First-principles data

rVV10 gives orthorhombic MoWSn₂S₈ in Pmm2, #25 (under biaxial strain of -4.5% in the (100) plane, other dimensions fixed) a density of states within about 0.4 eV of the Fermi energy of 0.343 states/eV per atom, a strain energy E_s of 29.92 meV per atom and a mean in-plane normal stress in the tension-positive convention of -5.778 GPa.
DFT-LDA gives Ru2PS2Br in P21 (+2.25% biaxial strain in the (001) plane, other dimensions held) (remark: doubtful: the average over energy may be far from the value at the Fermi level itself, and can even change the other way) a density of states within about 0.4 eV of the Fermi energy of 0.234 states/eV per atom.